Simulation summary

Eliashberg theory (on r2SCAN's linear response, with PBEsol's spin-orbit correction) run on Hf3InN (Cmcm) finished: λ⟨ω²⟩ (r2SCAN, with any SOC correction) = 213 meV², logarithmic average phonon frequency ω_log = 15.2 meV
r2SCAN run on Mg2ZrIn3 (Cmmm) finished: λ⟨ω²⟩ (r2SCAN, with any SOC correction) = 73 meV², logarithmic average phonon frequency ω_log = 14.9 meV
r2SCAN run on Y3S4 (Cmmm) finished: λ⟨ω²⟩ (r2SCAN, with any SOC correction) = 145 meV², logarithmic average phonon frequency ω_log = 20.8 meV
r2SCAN run on Nb3Al2 (P4/mbm) finished: λ⟨ω²⟩ (r2SCAN, with any SOC correction) = 115 meV², α²F-weighted log-average phonon energy from r2SCAN, including any correction for SOC = 19.7 meV
r2SCAN run on Sc3CuGe3 (C2/m) finished: λ⟨ω²⟩ (r2SCAN, with any SOC correction) = 120 meV², logarithmic average phonon frequency ω_log = 18.5 meV
r2SCAN run on Cu8Al (I4/mmm) finished: λ⟨ω²⟩ (r2SCAN, with any SOC correction) = 86 meV², α²F-weighted log-average phonon energy from r2SCAN, including any correction for SOC = 17.9 meV
r2SCAN run on ScNiCu (Cmcm) finished: λ⟨ω²⟩ (r2SCAN, with any SOC correction) = 123 meV², α²F-weighted log-average phonon energy from r2SCAN, including any correction for SOC = 16.3 meV
r2SCAN run on CaMg8 (I4/mmm) finished: λ⟨ω²⟩ (r2SCAN, with any SOC correction) = 125 meV², α²F-weighted log-average phonon energy from r2SCAN, including any correction for SOC = 17.3 meV
Eliashberg theory (on r2SCAN's linear response, with PBEsol's spin-orbit correction) run on β-Ta2N finished: λ⟨ω²⟩ (r2SCAN, with any SOC correction) = 274 meV², α²F-weighted log-average phonon energy from r2SCAN, including any correction for SOC = 16.6 meV
r2SCAN run on Zr3SiO (Cmcm) finished: λ⟨ω²⟩ (r2SCAN, with any SOC correction) = 263 meV², α²F-weighted log-average phonon energy from r2SCAN, including any correction for SOC = 23.8 meV
r2SCAN run on Zr2B3 (Cmcm) finished: λ⟨ω²⟩ (r2SCAN, with any SOC correction) = 572 meV², logarithmic average phonon frequency ω_log = 31.6 meV
r2SCAN run on Mg3Ni2Ga (Fd-3m) finished: λ⟨ω²⟩ (r2SCAN, with any SOC correction) = 98 meV², logarithmic average phonon frequency ω_log = 19.9 meV
Eliashberg theory (on r2SCAN's linear response, with PBEsol's spin-orbit correction) run on Ti2WIn (P4/mmm) finished: λ⟨ω²⟩ (r2SCAN, with any SOC correction) = 209 meV², logarithmic average phonon frequency ω_log = 18.3 meV
r2SCAN run on Ni3RhZn4 (Pmmm) finished: λ⟨ω²⟩ (r2SCAN, with any SOC correction) = 36 meV², logarithmic average phonon frequency ω_log = 15.1 meV
r2SCAN run on Pd3S4 (Fd-3m) finished: λ⟨ω²⟩ (r2SCAN, with any SOC correction) = 137 meV², logarithmic average phonon frequency ω_log = 17.3 meV
r2SCAN run on ordered NiIn0.2Al0.8 (P4/mmm) finished: λ⟨ω²⟩ (r2SCAN, with any SOC correction) = 147 meV², α²F-weighted log-average phonon energy from r2SCAN, including any correction for SOC = 18.1 meV